Calculated properties

Formula; Space group; System; Theory; Remark; Result
5-layer stack of H-MoTe2 in AbA CaC AbA CaC AbA stacking; -; sites labeled bottom to top, uppercase for anions and lowercase for cations; r²SCAN+rVV10; not checked against measurements; "E_CBM(0.60 Γ→K) − E_vac (top side) -4.011 eV; share of the CBM partial charge density in layer 1 from the bottom 8 %; share of the CBM partial charge density in layer 2 from the bottom 28 %; share of the CBM partial charge density in layer 3 from the bottom 28 %; share of the CBM partial charge density in layer 4 from the bottom 28 %; share of the CBM partial charge density in layer 5 from the bottom 8 %"
WOCl4 adsorbed on bare Ir(111); -; coverage 0.98 per nm², intact; r²SCAN+rVV10; "this method missed its lab check; partly dissociated, with a bond stretched by over 18%; at best metastable, as a reacted form is lower in r2SCAN+rVV10"; adsorption energy, negative when adsorption is favourable -2.93 eV
SiH2I2 + BH3 → SiH3I + BH2I (gas-phase ligand exchange); -; -; PBE0-D3(BJ)//ωB97X-D3(BJ); not checked against measurements; H(products) − H(reactants) at 298 K 1.3 kJ/mol
polar o-HfO2 co-doped on the cation sublattice with Al (6.25%) and V (6.25%); -; cell and ions relaxed to zero stress, single Hf28Al2V2O64 SQS cell; HSE06 hybrid DFT; the polar phase is strongly distorted; "mean static dielectric constant at fixed strain 31.6; clamped static relative permittivity along a (long axis) 19.9; κ along b (static, fixed strain) 34.7; clamped static relative permittivity along the polar axis c 40.2"
reaction HI* → H* + I* on Al/Ni-terminated NiAl(110) precovered with 10.7 O per nm²; -; simulation cell of 0.94 nm² in the surface plane; RPBE//rev-vdW-DF2; "the surface itself rearranges; an adsorbed state may be short-lived; the saddle is mainly another motion than the bond's breaking; the reactant is unbound in this method, so this means little"; energy barrier for the surface reaction from the adsorbed initial state 0.06 eV
Zn3N2; Ia-3, No. 206; -; optB88-vdW//rev-vdW-DF2; not checked against measurements; "Gibbs free energy of formation at 200 °C from solid Zn and N2 gas at 1 bar (harmonic approximation) 0.182 eV per atom; Gibbs free energy of formation at 300 °C from solid Zn and N2 gas at 1 bar (harmonic approximation) 0.220 eV per atom; Gibbs free energy of formation at 400 °C from solid Zn and N2 gas at 1 bar (harmonic approximation) 0.257 eV per atom"
adsorbate-free W (110) facet; -; N atom (bonded to 3 W of the surface) of reacted NF3 (split into N (on W) and 3 × F (on W)), adsorbed at a surface density of 0.88 × 10¹⁴ per cm²; RPBE ΔSCF on r²SCAN+rVV10 geometries; "its lab check passed, but had no case like this; other products may be lower"; N 1s core-electron binding energy (CEBE) from E_F on a scale anchored to one measured line 396.38 eV
amorphous Si3N4 with 4.3 NH2 and 4.3 NH per nm²; -; "bis(ethylcyclopentadienyl)ruthenium adsorbed on a full inhibitor layer of trichloro(propyl)silane (bound by Si(nPr)Cl3 + H* → SiC3H7Cl2* + HCl; 2.6 per nm²), less one molecule per cell,, 1.16 nm² cell"; ωB97M-V//r²SCAN+rVV10; "not checked against measurements; one patch of a glass that a learned potential made; the slab has a lower form"; molecular adsorption energy, E(surface + molecule) − E(surface) − E(molecule) -0.89 eV